DFT results

* monoclinic FeCo3Si2 (C2/m), external pressure of 2.5 GPa: HSE06 (remark: doubtful) calculated band gap 0.00 eV
* triclinic C18H16N2O4 (P-1), (100) in-plane biaxial strain of -1%: vdW-DF-cx calculated band gap 2.63 eV